formula & symmetry & case & functional & remark & result & experimental value \\
\hline
LuCo2Al2 & P-3m1 & - & DFT-r2SCAN & - & highest magnetic moment on any atom 1.18 μB; magnetic polarization J 0.00 T; abs(P(EF)) 0.0 %; energy of the lowest non-ferromagnetic order relative to the ferromagnetic state -36 meV per magnetic atom & - \\
CsLiF2 & C2/c & - & TASK & - & theoretical difference between the minimum direct gap and the fundamental gap with the TASK functional 0.03 eV & - \\
NaLi2Zn3P3 & R3m & non-spin-polarized & r2SCAN+rVV10 & - & theoretical energy band gap 1.4 eV & - \\
LiCrTcO4 & Cmc21 & - & r2SCAN+U & - & theoretical minimum direct band gap 1.50 eV & - \\
La2ICl2 & C2/m & - & DFT-HSE06 & - & theoretical energy band gap 0.8 eV & - \\
LuAgS2 & I41md & - & r2SCANh & - & magnetic moment per atom 0.0 μB per atom & - \\
Se & C2/m & - & DFT-PBE & - & mass density 4.03 g/cm^3; energy above the convex hull of competing phases 63 meV atom⁻¹; cohesive energy (E_coh) 2.57 eV per atom & Se (P3121): cohesive energy = 2.355 eV per atom (sublimation enthalpy to atoms); Se (hexagonal, P3121): density = 4.8 g/cm³ (300 K) \\
Al3O3(PO4) & R3m & - & DFT-r2SCAN & - & mass density 3.34 g/cm^3; energy above the convex hull of competing phases 18 meV atom⁻¹; cohesive energy (E_coh) 6.14 eV per atom & - \\
Rh2Te & Cmcm & - & DFT-PBE & - & V/N 22 Å³ per atom & - \\
Mg3TeSe2 & R3m & compare: mixture & DFT-PBE & - & Eg (PBE) 1.67 eV & - \\
BaTe3 & P-421m & - & DFT-r2SCAN & - & V/N 36 Å³ per atom & - \\
BaPt2 & Fd-3m & - & DFT-r2SCAN & - & mass density 13.74 g/cm^3; energy above the convex hull of competing phases -44 meV atom⁻¹; cohesive energy (E_coh) 5.33 eV per atom; DOS(EF) 0.46 per eV per atom & - \\
Mn15Ga3Sb2 & I4/mmm & - & DFT-PBE & - & enthalpy of formation 0.0 eV per atom & - \\
Ca(OH)2·5H2O & P1 & - & r2SCAN+D3 & - & enthalpy of formation -1.3 eV per atom & - \\
NaNi3AlO5 & P21/m & - & DFT-r2SCAN & - & V/N 9 Å³ per atom & - \\
NaHoF4 & P3 & - & DFT-HSE06 & 4f levels left out & theoretical energy band gap 9.7 eV & - \\
Sr(NH3)2Cl2 & C2/m & - & r2SCAN+rVV10 & - & enthalpy of formation -1.1 eV per atom & - \\
Ra2BaPoO6 & C2/m & - & DFT-HSE06 & - & theoretical minimum direct band gap 3.69 eV; mass density 8.03 g/cm^3 & - \\
LiYSe2 & I41/amd & - & DFT-r2SCAN & - & mass density 4.51 g/cm^3; cohesive energy (E_coh) 4.63 eV per atom & - \\
YAu8In & P4/m & - & DFT-PBE & - & enthalpy of formation -0.3 eV per atom & - \\
CsCoF4 & P4/mmm & - & DFT-r2SCAN & - & highest magnetic moment on any atom 3.01 μB; magnetic polarization J 0.00 T; energy of the lowest non-ferromagnetic order relative to the ferromagnetic state -163 meV per magnetic atom & - \\
MgS & R3m & - & DFT-r2SCAN & - & bulk elastic modulus 66 GPa & MgS (Fm-3m): bulk modulus = 78.9 GPa \\
NpSe2 & Cmcm & - & r2SCAN+rVV10 & - & enthalpy of formation -1.6 eV per atom & - \\
PdPtAu & Cmcm & - & DFT-r2SCAN & - & V/N 16 Å³ per atom & - \\
Sr2Ta2W2O13 & I4/mmm & - & DFT-r2SCAN & - & enthalpy of formation -2.9 eV per atom & - \\
Rb3TaMn2As4 & Cm & - & r2SCAN+rVV10 & - & V/N 29 Å³ per atom & - \\
MgV4O5 & I4/m & - & r2SCAN+U & - & magnetic moment per atom 0.0 μB per atom & - \\
LiFe3O4 & P-1 & - & r2SCAN+U & - & mass density 5.06 g/cm^3; energy above the convex hull of competing phases 29 meV atom⁻¹ & - \\
Ta2IrB6 & P-6m2 & non-spin-polarized & DFT-PBE & - & mass density 11.80 g/cm^3; cohesive energy (E_coh) 7.24 eV per atom; DOS(EF) 0.43 per eV per atom & - \\
MnCr2TiS6 & P-31m & - & r2SCAN+rVV10 & - & highest magnetic moment on any atom 4.20 μB; magnetic polarization J 0.00 T; energy of the lowest non-ferromagnetic order relative to the ferromagnetic state -51 meV per magnetic atom & - \\
Rb2KInF6 & Fm-3m & - & DD-r2SCANH with spin-orbit coupling & - & theoretical energy band gap 11.2 eV & - \\
V8W5Os7 & P4/mmm & - & DFT-r2SCAN & - & magnetic moment per atom 0.0 μB per atom & - \\